Calculated properties

a free-standing (111) film of 5 cation layers cut from cubic (Fm-3m) HfO2 (with 2 × (O replaced by 2 F) on each face per 44 Å² cell) was studied in r²SCAN+rVV10 (remark: not checked against measurements; the film left that phase as it relaxed, and what it became depends on the search), where its ECN of cation layer 1 from each surface, averaged over the two sides equals 5.7, its ECN of cation layer 2 from each surface, averaged over the two sides equals 6.0 and its ECN of cation layer 3 from each surface, averaged over the two sides equals 6.2.
a free-standing (110)-cut membrane of rutile-structured SnO2 (P42/mnm) comprising 4 cationic layers (2×1 supercell of 43 Å², on each face 1 O sites each replaced by 2 F) was studied in r²SCAN+rVV10 (remark: not checked against measurements), where its ECN of cation layer 1 from each surface, averaged over the two sides equals 5.6 and its ECN of cation layer 2 from each surface, averaged over the two sides equals 6.0.
Within r²SCAN+rVV10, a free-standing 6-cation-layer (0001) slab of hexagonal P-3m1 La2O3 (clean (2×2) slab, indexed to a 3.9 Å × 3.9 Å × 6.1 Å cell) (remark: not checked against measurements) is found to have an ECN of cation layer 1 from each surface, averaged over the two sides of 4.9, an ECN of cation layer 2 from each surface, averaged over the two sides of 6.0 and an ECN of cation layer 3 from each surface, averaged over the two sides of 6.0.
Within r²SCAN+rVV10, a free-standing (112) slab of tetragonal (P42/nmc) Hf0.5Zr0.5O2 with 8 cation layers (indices for lattice parameters 3.6, 3.6 and 5.2 Å, cation planes alternately Hf and Zr, ε_biaxial = -1.5%, pristine surfaces) (remark: not checked against measurements) is found to have an ECN of cation layer 1 from each surface, averaged over the two sides of 5.3, an ECN of cation layer 2 from each surface, averaged over the two sides of 6.1, an ECN of cation layer 3 from each surface, averaged over the two sides of 6.7 and an ECN of cation layer 4 from each surface, averaged over the two sides of 6.3.